Simulation summary

DFT (LDA) run on MoRh3Co2 (space group P-6m2) finished: magnetic moment = 0.68 μB per atom
DFT (LDA) run on Hf2CrMn (space group Fm-3m), uniaxial strain ε = -3% along [111] finished: magnetic moment = 0.49 μB per atom